Computed values

| Compound | Symmetry | Method | Excess of the smallest direct bandgap over the fundamental bandgap at the DD-r2SCANH level [eV] |
|---|---|---|---|
| Bi1 O1 Se1 | I4/mmm | DD-r²SCANH with spin-orbit coupling | 0.08 |
| In1 Li1 O2 | Fd-3m | DD-r²SCANH with spin-orbit coupling | 0.00 |